Computed values

Crystal, System, Theory, Remark, Result
As substituting for Si at the CoSi2(110)/Si(110) interface, 1.59×10¹⁴ cm⁻², DFT-HSE06, an idealized interface; the same calculation in r2SCAN failed its lab check, "Schottky barrier height for electrons, φ_Bn 0.25 eV; valence-band Schottky barrier 0.90 eV"
VSe2–single-layer phosphorene interface, -, r2SCAN+rVV10 with HSE06 band edges, "this method failed a lab check: a barrier's change between two contacts, against spectra", electron Schottky barrier 1.181 eV; hole Schottky barrier 0.336 eV
TiO2(100) (P4_2/mnm)/tetragonal CaO2(001) interface, -, r2SCAN+rVV10 with HSE06 band edges, -, valence-band edge of the film above that of the substrate -0.62 eV; conduction-band edge of the film above that of the substrate -2.36 eV
film of Ni(111) on Bi2O3(−101) (bismite structure), -, r2SCAN+rVV10, this method failed a lab check: a work of adhesion's change between two substrates, interface separation energy 1.12 J/m^2; work of adhesion W_ad (at most 2γ_metal) 1.12 J/m^2; angle of contact 123 degrees
rhombohedral CaCN2(01-12) on rhombohedral KDyS2(10-11), -, r2SCAN+rVV10, -, work of separation per unit area 0.44 J/m^2; shortest nearest-neighbor distance across the interface 2.39 Å; interfacial dipole 0.17 eV
interstitial O at the Si0.75Ge0.25/Si(110) interface, 1.19×10¹⁴ cm⁻², DFT-r2SCAN, the alloy is an ordered stand-in, ΔE_seg (bulk Si → interface) -0.11 eV; energy of segregation to the interface from within Si0.75Ge0.25 -0.01 eV; partition energy ΔE_part (Si0.75Ge0.25 − Si) -0.10 eV; shift in band alignment of Si0.75Ge0.25 with respect to silicon -0.01 eV
"interface of BaTi0.5Ge0.5O3 with Ba0.5Pb0.5Zr0.5Ge0.5O3, coherently strained to (001)-oriented SrTiO3", -, a dielectric-dependent hybrid with spin–orbit coupling, this method failed a lab check: barrier for electrons, conduction-band edge of the second layer above that of the first layer 0.354 eV
Sb(0001) on AlN(10−10) (wurtzite structure), -, r2SCAN+rVV10 with HSE06 band edges, -, electron Schottky barrier 3.20 eV
"interface of AlAsSb (50% Sb) with In0.1875Ga0.8125As0.375Sb0.625, coherently strained to (001)-oriented InAs0.5625P0.4375", -, HSE06 with spin–orbit coupling, -, conduction-band edge of the second layer above that of the first layer -0.483 eV; valence-band edge of the first layer above that of the second layer -0.558 eV; computed E_g(first layer) 1.465 eV; computed E_g(second layer) 0.424 eV
film of Cu(111) on Nb2O5(100) (B-type pentoxide structure), -, r2SCAN+rVV10, this method failed a lab check: a work of adhesion's change between two substrates, interface separation energy 0.88 J/m^2; work of adhesion W_ad (at most 2γ_metal) 0.88 J/m^2; angle of contact 122 degrees
fcc Pt(110) on rhombohedral KTbS2(10-14), -, r2SCAN+rVV10, -, shortest nearest-neighbor distance across the interface 2.35 Å; interfacial dipole 1.89 eV
La3Sn7/AlSb(110), -, r2SCAN with HSE06 band edges, this method failed its lab check, electron Schottky barrier 0.82 eV; hole Schottky barrier 0.75 eV
crystalline W3Ti on amorphous Al2O3 with 4.5 O/nm² between them, -, r2SCAN with HSE06 band edges, a learned potential made the glass; doubtful, hole Schottky barrier 3.793 eV
orthorhombic Ru4Si3(001) on L12 NbIr3(100), -, r2SCAN+rVV10, -, work of separation per unit area 4.99 J/m^2; shortest nearest-neighbor distance across the interface 2.26 Å; contact potential difference Φ(film) − Φ(substrate) -0.54 eV
tetragonal LaCuOS(102)/cubic AlP(100) interface, -, r2SCAN+rVV10 with HSE06 band edges, -, valence-band edge of the film above that of the substrate 0.05 eV; conduction-band edge of the film above that of the substrate 0.64 eV
film of Ta(110) on ZrO2(001) (baddeleyite structure), -, r2SCAN+rVV10, -, interface distance d_int 1.38 Å
trigonal BaMg2P2(10-11)/cubic GeTe(100) interface, -, r2SCAN+rVV10 with HSE06 band edges, -, valence-band edge of the film above that of the substrate -0.98 eV; conduction-band edge of the film above that of the substrate 0.50 eV
PdSn/BP(001), -, r2SCAN with HSE06 band edges, this method failed its lab check, electron Schottky barrier 1.28 eV; hole Schottky barrier 0.67 eV
Cu(001) on VN(001) (rock salt structure), -, r2SCAN+rVV10, -, interface separation energy 1.82 J/m^2; work of adhesion W_ad (at most 2γ_metal) 1.82 J/m^2; angle of contact 96 degrees; interface distance d_int 2.11 Å
"interface of ZnO with CdZnO (18.75% Cd), coherently strained to (0001)-oriented Mg0.3125Zn0.6875O", -, HSE06 with spin–orbit coupling, this method failed a lab check: barrier for holes, valence-band edge of the first layer above that of the second layer -0.098 eV
CuS2/3C-SiC(001), -, DFT-r2SCAN, -, interface energy per unit area 0.43 J/m^2
CsCl-type HoHg(110) on cubic ZnS(110), -, r2SCAN+rVV10, -, shortest nearest-neighbor distance across the interface 2.74 Å; interfacial dipole -0.61 eV
RuSb/β-Ga2O3(001), -, DFT-r2SCAN, -, interface energy per unit area 1.64 J/m^2
Mo(110) on NbB(010) (CrB structure), -, r2SCAN+rVV10, -, interface separation energy 4.95 J/m^2; work of adhesion W_ad (at most 2γ_metal) 4.95 J/m^2; angle of contact 62 degrees; interface distance d_int 2.25 Å